{"compound": "MnNb2O3", "space_group": "P4/mmm", "system": "(221) surface", "method": "GGA-PBEsol", "surface energy [J/m²]": 1.93}
{"compound": "(10-10) Cs3LaThSnS6 surface", "space_group": "P6322", "method": "r2SCAN+rVV10", "surface energy [J/m²]": 0.50}
{"compound": "(101) GeSb7 surface", "space_group": "Pm", "method": "r²SCAN", "surface energy [J/m²]": 0.20}
{"compound": "(010) TiIrO4 surface", "space_group": "Cmmm", "method": "r²SCAN", "surface energy [J/m²]": 0.97}
{"compound": "ThRuAlH2", "space_group": "P63/mmc", "system": "(10-12) surface", "method": "r²SCAN", "surface energy [J/m²]": 1.23}
{"compound": "(10-12) SrBe3O4 surface", "space_group": "P6322", "method": "r²SCAN", "surface energy [J/m²]": 1.39}
{"compound": "(001) Pd8BiS surface", "space_group": "I4/mmm", "method": "r2SCAN+rVV10", "surface energy [J/m²]": 0.30}
{"compound": "(021) Hf3Mo2Si4 surface", "space_group": "P212121", "method": "r²SCAN", "surface energy [J/m²]": 2.03}
{"compound": "Ni14Pd2B", "space_group": "I4/mmm", "system": "(001) surface", "method": "r²SCAN", "surface energy [J/m²]": 2.18}
{"compound": "(01-12) alpha-Fe2O3 surface", "experiment": "Fe2O3 (R-3c): mean surface energy 1.35 J/m² (300 K)", "method": "r2SCAN+U", "surface energy [J/m²]": 1.32}
{"compound": "(0001) NaLu2Se3 surface", "space_group": "P63/mmc", "method": "r²SCAN", "surface energy [J/m²]": 0.48}
{"compound": "(010) ordered LiSrSb0.75As0.25 surface", "space_group": "Pm", "method": "r2SCAN+rVV10", "surface energy [J/m²]": 0.90}
{"compound": "(101) ordered CaGa0.5Al1.5O4 surface", "space_group": "Pm", "method": "r²SCAN", "surface energy [J/m²]": 1.19}
{"compound": "(100) IrAsTe surface", "space_group": "P213", "method": "r2SCAN+rVV10", "surface energy [J/m²]": 1.41}
{"compound": "(100) CdSc2Te4 surface", "space_group": "Fd-3m", "method": "r2SCAN+rVV10", "surface energy [J/m²]": 0.56}
{"compound": "Sr19SiO20", "space_group": "P21", "system": "(100) surface", "method": "r²SCAN", "surface energy [J/m²]": 0.64}
{"compound": "(110) TiGe23N32 surface", "space_group": "C2/m", "method": "r²SCAN", "surface energy [J/m²]": 2.08}
{"compound": "Cu3As", "space_group": "P63/mmc", "system": "(11-20) surface", "method": "r2SCAN+rVV10", "remark": "perhaps lowered by a distortion", "surface energy [J/m²]": 1.08}
{"compound": "(001) La8Ta7SiO31F surface", "space_group": "P1", "method": "r²SCAN", "surface energy [J/m²]": 1.07}
{"compound": "(001) ZrWMo surface", "space_group": "Imma", "method": "GGA-PBEsol", "surface energy [J/m²]": 3.15}
{"compound": "BaSr3Be4F16", "space_group": "Pm", "system": "(001) surface", "method": "r²SCAN", "surface energy [J/m²]": 0.52}
{"compound": "zinc-blende GeSi", "space_group": "F-43m", "system": "(100) surface", "method": "r²SCAN", "remark": "may be polar", "surface energy [J/m²]": 1.33}
{"compound": "(110) Ag5Bi4Se4S5 surface", "space_group": "I4/mmm", "method": "r2SCAN+rVV10", "surface energy [J/m²]": 0.47}
{"compound": "(311) double perovskite Ba2InSbO6 surface", "method": "r²SCAN", "remark": "may be polar", "surface energy [J/m²]": 1.35}